Computed values

| formula | system | method | remark | result |
|---|---|---|---|---|
| single Sb_Si defect 4.4 Å beneath the Si-terminated t-WSi₂(112) surface | - | RPBE on rescaled rev-vdW-DF2 geometries | the same calculation in rev-vdW-DF2 missed its lab check on pure metals | E_subst for Sb replacing Si, with μ(Sb) = E(SbH₃, gas) − (3/2)E(H₂, gas) and μ(Si) = E(solid Si) per atom 1.09 eV |
| β-Si3N4(0001) with 6.0 NH2 and 6.0 NH per nm², after replacing 6.0 NH2 per nm² by F | reaction NH2(surface) + 1/2 F2(g) → F(surface) + 1/2 N2(g) + H2(g), 1.50 nm² cell | RPBE//r2SCAN+rVV10 | not checked against measurements | mean ΔE_rxn from zero up to this coverage -2.98 eV |
| amorphous InGaZnO_x (In/Ga/Zn molar ratio 3/1/2) | In atom (bonded to 4 O and 1 H; to 5 O without the defect; 1.83 Å from the defect) at interstitial H (charge -1; as H on metal; nearest metals Ga at 1.8 Å, In at 1.8 Å, Zn at 2.9 Å, In at 3.0 Å and In at 3.3 Å) | LAK on r2SCAN geometries | such values missed their lab check, which had only other elements; a learned potential made the glass; usually not the lowest form at this charge | ¹¹⁵In quadrupole coupling C_Q (eQV_zz/h) -265 MHz |
| step in which adsorbed CH₃CHC(O)CHCHC and adsorbed O react to give adsorbed CH₂CHC(O)CHCHC and adsorbed OH on Rh(211) | - | rev-vdW-DF2 | this method missed its lab check | E_a relative to separately adsorbed reactants 1.24 eV |
| zinc blende BN | Na interstitial defect (Naᵢ), charge +1, no free-carrier scattering, 1e20 defects/cm³ | r2SCAN + T-matrix and Boltzmann transport | this method missed its lab check on dopants that give free carriers; the defect's scattering is probably a little low | avg. phonon-defect relaxation rate 1/τ_def (f = 3 THz) 0.78 ns⁻¹; avg. phonon-defect relaxation rate 1/τ_def (f = 4 THz) 2.8 ns⁻¹; avg. phonon-defect relaxation rate 1/τ_def (f = 6 THz) 21 ns⁻¹; avg. phonon-defect relaxation rate 1/τ_def (f = 8 THz) 120 ns⁻¹; avg. phonon-defect relaxation rate 1/τ_def (f = 12 THz) 290 ns⁻¹; avg. phonon-defect relaxation rate 1/τ_def (f = 16 THz) 190 ns⁻¹ |
| gaseous VCl3(SMe) | name: trichloro(methanethiolato)vanadium | ωB97X-D3(BJ) | - | Hirshfeld spin population on the methanethiolato ligand -0.07 |
| (100)-oriented TiC with a clean surface | etch step ClF3(g) → ClF (on 1 Ti) + 2 F (each on 1 Ti) (ClF3 breaking its Cl-F bond), 1.21 nm² cell | rev-vdW-DF2//r2SCAN+rVV10 | not checked against measurements | energy of reaction, separated reactants to product -4.96 eV |
| 3C polytype of SiC (F-43m) in which tin substitutes for 1.56% of the carbon atoms (7.6×10²⁰ dopants per cm³) | periodic array of neutral dopants, at the undoped r2SCAN lattice, no spin-orbit coupling | LAK on r2SCAN geometries | not checked against measurements | scattering potential of the dopant for conduction electrons (product of cell volume and r.m.s. matrix element, wave vector change 1.44 Å⁻¹, 0.00 eV from the band edge) 120 eV Å³ |
| bare (110) face of tungsten | reaction [C5H14NSi]* + AlCl3 → Cl* + [C5H14NSi]AlCl2* at a full inhibitor layer of (dimethylamino)trimethylsilane (bound by SiMe3(NMe2) → SiC5H14N* + ½ H2; 2.0 per nm²), 1.48 nm² cell | optB88-vdW//r2SCAN+rVV10 | not checked against measurements; other bonds change too | energy change of reaction from isolated reactants to adsorbed products -2.03 eV |
| transition state in the aqueous oxidation of the Ge-H bond of Ge(GeH3)3-H (a cluster model of germanium) by HO2⁻ | 3 further explicit waters, etchant at 1 mol/L, one-step oxidation; at this point: Ge-O forms, H-O forms, Ge-H breaks and O-O breaks | ωB97M-V/SMD//B3LYP-D4 | probably too high, as this functional overestimates saddles with a long O-O bond | Wiberg bond index (WBI) for the Ge-H bond to the departing group 0.63; net atomic charge of the germanium centre from intrinsic atomic orbitals 0.04 e; IAO charge on the leaving H 0.08 e; Wiberg bond order of the Ge–O bond being formed 0.16 |
| post-reaction complex of the gas-phase protolysis Rh(CH₂CHCH₂)(CO)₂ + CH₃OH → Rh(CH₃O)(CO)₂ + CH₃CHCH₂ | singlet | ωB97M-V//ωB97X-D3(BJ) | not checked against measurements | enthalpy change from the free reactants at 298 K 5.9 kJ mol⁻¹ |
| aqueous reaction with reactants H₂O₂ and Ge(OH)(GeH₃)(SiH₃)₂ and products H₂O and Ge(OH)(SiH₃)₂(OGeH₃) | undissociated molecules at 1 mol/L in pure water, no explicit solvent | ωB97M-V/C-PCM//B3LYP-D4 | checked against only a few measurements | reaction free energy at 25 °C -357.8 kJ mol⁻¹ |